{"compound": "Pt (platinum)", "space_group": "Fm-3m", "system": "Hf_Pt at the 60° 1/2⟨110⟩ dislocation, Burgers vector b = 1/2⟨110⟩, ξ = ⟨110⟩, glide on (111), linear defect density of 1 per 8.3 Å", "method": "PBEsol", "Hf nearest-neighbour distance at the dislocation core [Å]": 2.71, "q_Löwdin(Hf) at the dislocation core [e]": 0.08, "separation between the most favourable binding site and the centre of the dislocation core [Å]": 4.8, "Voronoi excess volume of its most favourable core site before segregation [%]": 2.7}